Computed values

With LAK on r2SCAN geometries, we obtain for InAlP2 (P-4m2) with O on 6.25% of the P sites (1.4×10²¹ cm⁻³) (ordered alloy, periodic array of neutral dopants, at the undoped r2SCAN lattice, no spin-orbit coupling) (remark: not checked against measurements) a computed band center of the lowest spin-majority impurity band in the band gap, measured from the valence band maximum of 0.55 eV, a computed minimum energy of the lowest spin-majority impurity band in the band gap, measured from the valence band maximum of 0.25 eV, a computed top of the lowest impurity band in the majority-spin channel in the band gap, measured from the valence band maximum of 0.63 eV, a fractional occupation of the lowest-energy majority-spin impurity band in the gap of 100 %, a percentage of the lowest majority-spin impurity band in the gap residing on O of 11 % and a share on O's neighbours of the lowest majority-spin impurity band in the gap of 41 %.
Calculations on substitutionally V-doped HfS<sub>2</sub> (P-3m1, 11.1% of Hf sites, 1.7×10²¹ cm⁻³) (bulk layered host at its undoped r2SCAN+rVV10 lattice constants, regularly spaced neutral dopants, without spin-orbit effects) with r2SCAN on r2SCAN+rVV10 geometries (remark: not checked against measurements; the valence band edge is ill-defined) yield a computed band center of the lowest spin-majority impurity band in the band gap, measured from the valence band maximum of 0.16 eV, a computed minimum energy of the lowest spin-majority impurity band in the band gap, measured from the valence band maximum of -0.04 eV, a computed top of the lowest impurity band in the majority-spin channel in the band gap, measured from the valence band maximum of 0.25 eV, a fractional occupation of the lowest-energy majority-spin impurity band in the gap of 22 %, a percentage of the lowest majority-spin impurity band in the gap residing on V of 68 % and a share on V's neighbours of the lowest majority-spin impurity band in the gap of 16 %.